First-principles data

orthorhombic PdGe2 (No. 64), uniaxial strain ε = +4.5% along [001] by GGA-PBEsol -> calculated Eg 0.00 eV
hexagonal Au3Ge (No. 194) by r2SCAN meta-GGA -> crystallographic density Dx 15.36 g/cc, mean nearest-neighbor separation 2.823 Å, a-axis lattice constant 5.651 Å, cell length c 5.188 Å, avg. NN distance at the Au site (12 neighbors) 2.945 Å
cubic ZnIr2Ge (No. 225) by GGA-PBEsol -> VRH Poisson's ratio 0.407, longitudinal acoustic velocity (polycrystalline average) 4.427 km/s, transverse sound velocity vt of the polycrystalline aggregate 1.750 km/s, ΘD (elastic) 246.6 K
cubic Eu2LuTaO6 (No. 225) by PBE+U -> a-axis lattice constant 8.307 Å
tetragonal MgAg4P2 (No. 136) by r2SCAN meta-GGA (remark: doubtful) -> DOS near EF (about ±0.4 eV) 0.105 states/eV per atom
monoclinic CuBi2S3F (No. 11), uniaxial strain ∥ [010]: +2%, transverse dimensions constant by r2SCAN0 (remark: doubtful) -> calculated lowest direct bandgap 1.560 eV
Ta5Nb (P-3m1) by MACE-MPA-0 (machine-learned potential) -> lowest optical phonon frequency at Γ (imaginary shown as negative) 80.79 cm^-1
rhombohedral AlBP2 (No. 160) by PET-MAD-S 1.6 (machine-learned potential) -> G_Hill 74.02 GPa, E_Hill 180.3 GPa, c11 199.9 GPa, c12 43.44 GPa, c13 51.33 GPa, c33 278.2 GPa
orthorhombic Zr2C3 (No. 63), keeping the Zr2B3 lattice by r2SCAN meta-GGA -> mean nearest-neighbor separation 1.906 Å, mean distance between the C site and its first-shell neighbors 2.053 Å
hexagonal Na4SrCSe (No. 187) by MACE-MPA-0 (machine-learned potential) (remark: doubtful: it relaxed to a cell whose proportions differ from the given one's by over 8%) -> c44 2.85 GPa, VRH Poisson's ratio 0.453
tetragonal Na3GaI4 (No. 139) by MS2 -> calculated lowest direct bandgap 2.341 eV
tetragonal Ba2WCuO6 (No. 139), under biaxial strain of +2% in the (001) plane, other dimensions fixed by SevenNet-0 (machine-learned potential) -> strain energy per atom 9.670 meV per atom, average in-plane stress (tensile positive) 5.144 GPa